First-principles data

According to r²SCAN, ordered Na₀.₇₅Li₀.₂₅MoO₃ (space group Im3̄m) has a net magnetic moment of 0.00 μB/atom.